DFT results

According to B3LYP-D4/C-PCM with no outer waters, [Cu(C4H5NO4)(H2O)3]⁰(aq) (octahedral, doublet, ligand bound by 1 amine N and 2 carboxyl O; ligand, in any protonation state: iminodiacetate) has a Cu–O_carboxyl bond distance of 1.982 Å, a Cu–N coordination bond length for the ligand's amine group of 2.001 Å, a shortest Cu–OH2 bond length of 2.044 Å and a maximum Cu–O(water) bond length of 2.511 Å.
At the B3LYP-D4/C-PCM with no outer waters level, [Cu(C5H7NO4)(H2O)3]⁰(aq) (square pyramidal, doublet, ligand bound by 1 amine N and 1 carboxyl O; ligand, in any protonation state: L-glutamate) shows a Cu–O_carboxyl bond distance of 1.963 Å, a Cu–N coordination bond length for the ligand's amine group of 2.004 Å, a shortest Cu–OH2 bond length of 2.041 Å and a maximum Cu–O(water) bond length of 2.221 Å.